| Formula | Symmetry | Theory | Remark | Result |
|---|---|---|---|---|
| antifluorite magnesium plumbide | - | r2SCAN meta-GGA | - | lowest optical-branch frequency at the BZ center (negative for an imaginary mode) 176.3 1/cm |
| ordered In0.6Ga0.4P0.4As0.6 | Cm, No. 8 | DFT-LDA | doubtful: it includes the strain energy of another functional's geometry | E_f -0.25 eV per atom |